formula & symmetry & system & functional & result \\
\hline
Ta$_{4}$Nb$_{2}$Fe$_{7}$H$_{3}$ & R32, No. 155 & double counting: fixed, bands: r2scan, kelvin: 600 & r2SCAN+DMFT at 600 K with a fixed double counting, paramagnetic & paramagnetic DMFT band gap 0.0 eV; maximum single-axis long-lived local moment of the paramagnetic phase from DMFT 0.89 μ_B \\
NaCa6Mn7Te14 & P-3 & double counting: fixed, bands: r2scan, kelvin: 600 & r2SCAN+DMFT at 600 K with no U on the anions and a fixed double counting, paramagnetic & paramagnetic DMFT band gap 0.0 eV; maximum single-axis long-lived local moment of the paramagnetic phase from DMFT 4.40 μ_B; max. local √⟨m_z²⟩ (DMFT) 4.46 μ_B \\
Fe4CoSiB2 & I4/mcm & double counting: fixed, bands: r2scan, kelvin: 600 & r2SCAN+DMFT at 600 K with a fixed double counting, paramagnetic & paramagnetic DMFT band gap 0.0 eV; maximum single-axis long-lived local moment of the paramagnetic phase from DMFT 0.75 μ_B; max. local √⟨m_z²⟩ (DMFT) 1.86 μ_B \\
Ba$_{3}$Sc$_{2}$GeV$_{2}$AsO$_{5}$ & I4mm, No. 107 & double counting: following, bands: pbesol, kelvin: 600 & PBEsol+DMFT at 600 K, paramagnetic & paramagnetic DMFT band gap 0.0 eV; long-lived local magnetic moment (DMFT) 1.64 μ_B; instantaneous local moment (DFT+DMFT) 2.41 μ_B \\
NbCr$_{3}$C$_{3}$ & R3m, No. 160 & double counting: fixed, bands: pbesol, kelvin: 600 & PBEsol+DMFT at 600 K with a fixed double counting, paramagnetic & paramagnetic DMFT band gap 0.0 eV; mass renormalisation factor within DMFT 2.05; coefficient of the T-linear electronic heat capacity per formula unit in DMFT 34.1 mJ/(mol K²); maximum single-axis long-lived local moment of the paramagnetic phase from DMFT 1.17 μ_B; max. local √⟨m_z²⟩ (DMFT) 2.22 μ_B \\
Co$_{4}$Pd & I4/m, No. 87 & u: 4.1, double counting: fixed, bands: pbesol, kelvin: 600 & PBEsol+DMFT at 600 K with U = 4.1 eV and a fixed double counting, paramagnetic & paramagnetic DMFT band gap 0.0 eV; mass renormalisation factor within DMFT 1.86; coefficient of the T-linear electronic heat capacity per formula unit in DMFT 58.6 mJ/(mol K²); maximum single-axis long-lived local moment of the paramagnetic phase from DMFT 0.78 μ_B; max. local √⟨m_z²⟩ (DMFT) 1.64 μ_B \\
Ni$_{4}$Pd & I4/mmm, No. 139 & double counting: fixed, bands: pbesol, kelvin: 600 & PBEsol+DMFT at 600 K with a fixed double counting, paramagnetic & paramagnetic DMFT band gap 0.0 eV; mass renormalisation factor within DMFT 2.12; coefficient of the T-linear electronic heat capacity per formula unit in DMFT 100.0 mJ/(mol K²); maximum single-axis long-lived local moment of the paramagnetic phase from DMFT 0.38 μ_B; max. local √⟨m_z²⟩ (DMFT) 1.05 μ_B \\
Hf$_{4}$CoPd$_{5}$Sn$_{4}$ & P-42m, No. 111 & double counting: fixed, bands: pbesol, kelvin: 600 & PBEsol+DMFT at 600 K with a fixed double counting, paramagnetic & paramagnetic DMFT band gap 0.0 eV; mass renormalisation factor within DMFT 2.56; coefficient of the T-linear electronic heat capacity per formula unit in DMFT 41.5 mJ/(mol K²); maximum single-axis long-lived local moment of the paramagnetic phase from DMFT 1.18 μ_B; max. local √⟨m_z²⟩ (DMFT) 1.64 μ_B \\
Cr2Ru3Al & P-3m1 & double counting: fixed, bands: r2scan, kelvin: 600 & r2SCAN+DMFT at 600 K with a fixed double counting, paramagnetic & paramagnetic DMFT band gap 0.0 eV; maximum single-axis long-lived local moment of the paramagnetic phase from DMFT 1.21 μ_B \\
Ti3Ni4P4 & Pm & - & r2SCAN+DMFT at 600 K with a fixed double counting, paramagnetic & paramagnetic DMFT band gap 0.0 eV; mass renormalisation factor within DMFT 1.18; coefficient of the T-linear electronic heat capacity per formula unit in DMFT 6.3 mJ/(mol K²); max. local √⟨m_z²⟩ (DMFT) 1.59 μ_B; maximum single-axis long-lived local moment of the paramagnetic phase from DMFT 0.06 μ_B \\
V$_{2}$Fe$_{2}$C$_{3}$ & C2/m, No. 12 & double counting: fixed, bands: r2scan, kelvin: 600 & r2SCAN+DMFT at 600 K with a fixed double counting, paramagnetic & paramagnetic DMFT band gap 0.0 eV; mass renormalisation factor within DMFT 1.44; coefficient of the T-linear electronic heat capacity per formula unit in DMFT 19.7 mJ/(mol K²); maximum single-axis long-lived local moment of the paramagnetic phase from DMFT 0.45 μ_B; max. local √⟨m_z²⟩ (DMFT) 1.81 μ_B \\
Ca$_{3}$CuNi$_{2}$N$_{3}$ & Cccm, No. 66 & double counting: fixed, bands: pbesol, kelvin: 600 & PBEsol+DMFT at 600 K with a fixed double counting, paramagnetic & paramagnetic DMFT band gap 0.0 eV; mass renormalisation factor within DMFT 2.48; coefficient of the T-linear electronic heat capacity per formula unit in DMFT 45.0 mJ/(mol K²); maximum single-axis long-lived local moment of the paramagnetic phase from DMFT 0.51 μ_B; max. local √⟨m_z²⟩ (DMFT) 1.09 μ_B \\
Li$_{2}$SrNiCuN$_{2}$ & Amm2, No. 38 & - & PBEsol+DMFT at 600 K with a fixed double counting, paramagnetic & paramagnetic DMFT band gap 0.0 eV; mass renormalisation factor within DMFT 1.70; coefficient of the T-linear electronic heat capacity per formula unit in DMFT 6.8 mJ/(mol K²); max. local √⟨m_z²⟩ (DMFT) 1.09 μ_B; maximum single-axis long-lived local moment of the paramagnetic phase from DMFT 0.30 μ_B \\
Ta$_{4}$Nb$_{2}$Mn$_{7}$H$_{3}$ & R32, No. 155 & double counting: fixed, bands: r2scan, kelvin: 600 & r2SCAN+DMFT at 600 K with a fixed double counting, paramagnetic & paramagnetic DMFT band gap 0.0 eV; maximum single-axis long-lived local moment of the paramagnetic phase from DMFT 1.11 μ_B \\